{"formula": "isolated Co_ad on Cu(110) (biaxial tension, ε = 1.5%)", "xc": "r2SCAN+rVV10", "remark": "the adatom is metastable, as it's lower once it enters or rearranges the surface", "energy change on exchange with a surface atom [eV]": -0.062}